{"formula": "C on O's site with added H near the interface of amorphous SiO2 on β-Ga2O3(-201)", "case": "3.2 Å into β-Ga2O3 from interface 1", "xc": "DFT (r2SCAN)", "remark": "one site in one model; includes a wider rearrangement of the stack; an unsure charge correction; the passivant doesn't stay bonded at the defect; its depth differs with its charge; not checked against measurements", "binding energy (positive if bound) relative to interstitial H 5.2 Å into the β-Ga2O3 (Fermi level at mid-gap of β-Ga2O3) [eV]": 1.53}